crystal & space group & case & method & remark & result \\
\hline
3C-gallium phosphide & - & interstitial Ar atom (Ar_i) & DD-RSH-CAM & the carriers may be the host's own; a lower state may be missing; this method missed its lab check & most positive thermodynamically stable charge state 2 e; lowest thermodynamically stable charge state 0.00 e \\
alpha-quartz silica & P3221 & Li–B defect pair (Li_i–B_Si), charge -1, spin 1/2, about C1 symmetry, nucleus: B with 4 O at 1.43 to 1.50 Å and 1 Li at 2.42 Å, part of the defect, 4.84 Å from the atom with the most spin & PBEsol on HSE06 geometries & this charge is never the stable one & a_iso(¹¹B) 1.17 MHz; b(¹¹B) (A∥ = a + 2b) 0.35 MHz; ¹¹B quadrupolar coupling constant CQ -0.63 MHz; local spin population from Voronoi analysis 0.000 electrons \\
In on Al's site near the interface of amorphous Al2O3 on bixbyite In2O3(001) & - & 1.7 Å into the amorphous Al2O3 from interface 1, at a site bonded to 4 O & r2SCAN meta-GGA & one site in one model; shallow levels aren't counted & energetically favoured charge state throughout the energy gap of In2O3 in the bixbyite structure 0.00 e \\
Co & Fm-3m & free-standing 1.1 nm thick (110) film, 9 atomic layers, 300 K, current along [001] & r2SCAN on rescaled PBEsol geometries & not checked against measurements; a lower magnetic state may have been missed & G_ball/W (ΔEF = -0.2 eV) 14.9 G₀/nm; G_ball/W (ΔEF = -0.1 eV) 15.8 G₀/nm; G_ball/W (ΔEF = +0.1 eV) 17.1 G₀/nm; G_ball/W (ΔEF = +0.2 eV) 17.4 G₀/nm \\
amorphous In-Ga-Zn-O (In:Ga:Zn = 1:3:2) & - & O atom (bonded to 2 Ga and 1 Zn; 3.23 Å from the defect) at an O vacancy with one H 3.6 Å away (charge -1; as H on metal; the missing O was bonded to 1 Ga and 3 Zn; the metals nearest to the vacant site are Zn at 1.2 Å, Ga at 1.6 Å, Zn at 2.4 Å, Ga at 3.0 Å and Ga at 3.5 Å) & HSE06 on r2SCAN geometries & such values missed their lab check; a learned potential made the glass; metals trap two of the electrons, and in HSE06 such forms are almost never as stable as charge +1; the sign means little, as η is near 1 & electric quadrupole coupling constant C_Q of the O-17 nucleus -5.64 MHz \\
P substituting for S in an isolated 2H-MoS2 monolayer biaxially stretched by 2% & - & - & r2SCAN+rVV10 & not checked against measurements & formation energy when neutral (from black P and α-S) 1.91 eV \\
an O vacancy with added SH near the interface of amorphous SiO2 on amorphous InGaZnO4 & - & 0.8 Å into the amorphous InGaZnO4 from interface 1 & r2SCAN meta-GGA & one site in one model; a lower structure may be missing; the passivant doesn't stay bonded at the defect; includes a wider rearrangement of the stack; not checked against measurements & SH-radical binding energy (bound if >0), q = +2 before and after binding 2.27 eV; Eb(SH) (free-radical reference, EF = E_CBM of a-InGaZnO4, positive if bound) 3.43 eV \\
amorphous SiO_x (x = 1.5) in a supercell of composition Si44O66 & - & reaction Si-O + NH3 → Si-NH2 + H-O of one molecule with one Si-O bond, at one Si–O bond (1.64 Å) chosen for its low-lying transition state, where the attacked Si has 3 O and 1 Si neighbors and the leaving O has 2 Si neighbors and a bond angle of 141° & r2SCAN on r2SCAN+rVV10 geometries & barely checked against measurements; the glass is a bond-switching model; probably about 0.2 eV too low, to judge by coupled cluster on molecules & energy of the transition state with respect to the separated reactants (free molecule and glass) 0.79 eV; ΔE‡ relative to the molecule's lowest minimum beside the bond 1.04 eV \\
Ti substituting for Co at the Σ3 (112)[1-10] symmetric tilt grain boundary of fluorite CoSi2 & - & segregant areal density 0.96 nm^-2 & DFT (PBEsol) & not checked against measurements & lowest segregation energy relative to the same kind of site in bulk CoSi2 (negative if bound) -0.52 eV \\
zb-ZnO:Li,Al with Li on 16.7% and Al on 16.7% of cation sites & - & zero stress, one Zn32Li8Al8O48 special quasirandom structure (SQS) & r2SCAN+rVV10 & - & ECN of Zn 3.8; average length of bonds to Zn 1.957 angstrom; ECN of Al 4.0; average length of bonds to Al 1.780 angstrom; ECN of Li 3.8; average length of bonds to Li 1.937 angstrom \\
reaction Ru(dmbd)(CO)3* → Ru(dmbd)(CO)2* + CO* on Ru(10-15) & - & dmbd: 2,3-dimethylbutadiene & harmonic transition-state theory on rev-vdW-DF2 & this method missed its lab check on barriers; an earlier saddle may be higher; it probably has a faster way to split & log10 of the forward rate constant in s⁻¹ at 200 °C 12.4; log10 of the forward rate constant in s⁻¹ at 300 °C 12.3; log10 of the forward rate constant in s⁻¹ at 400 °C 12.3 \\
Cu-for-Ni substitution at the CSL interface of NiAl(110) and WC-type TaN(0001) (Ta-terminated) & - & area per solute 1.51 nm², supercell with 13:20 surface cells, rotation angle 16.1°, in-plane strains in TaN of 1.5% and -0.6% & r2SCAN meta-GGA & not checked against measurements; an idealized interface, with no sites tried inside the TaN; the host has moments that may be an artifact; the conductor would break within itself first & free-surface segregation energy (substitutional, bulk NiAl reference, solute on the NiAl fracture face, negative = binding) -0.38 eV \\
bare Rh(111) & - & O atom (bonded to H and C, and to Rh of the surface) of intact adsorbed tBuOH, coverage 1.01 per nm² & PBEsol ΔSCF on r2SCAN+rVV10 geometries & its lab check passed, but had no case like this & O 1s core-level binding energy relative to EF (calibrated against one experimental peak) 532.56 eV \\
Si substituting for Cu at the coincidence interface of Al-terminated θ-CuAl2(001) with Ti(0001) & - & 1 solute per 1.08 nm², 3:15 surface unit cell match, twist angle 15°, Ti strain 0.1% and -3.6% & DFT (PBEsol) & the same calculation in r2SCAN missed its lab check; an idealized interface, with no sites tried inside the Ti; the partner has distorted; the interface was relaxed in a higher electronic state; the conductor would break within itself first; the fracture surfaces are metastable & Rice-Wang change in work of separation per solute atom, solute on the CuAl2 fracture surface (negative if embrittling) 1.06 eV \\
wurtzite zinc oxide & - & S–Cu defect pair (S_O–Cu_Zn), charge 0, spin 1/2, about Cs symmetry, nucleus: O with 4 Zn at 1.98 to 1.99 Å, 2.85 Å from the atom with the most spin & DD-PBE0 on HSE06 geometries & - & isotropic part of the ¹⁷O hyperfine tensor -4.11 MHz; ¹⁷O dipolar hyperfine coupling T (A∥ = a_iso + 2T) -1.56 MHz; e²qQ/h for ¹⁷O 0.42 MHz; local spin population from Voronoi analysis 0.008 electrons \\
one Si atom on free-standing monolayer h-BN with a four-atom hole (one N and its three neighbours) whose 6 rim atoms are replaced by O & - & where it lands & HSE06-D3(BJ) on r2SCAN+rVV10 geometries & - & calculated Eg at Γ (68-atom periodic sheet) 3.20 eV \\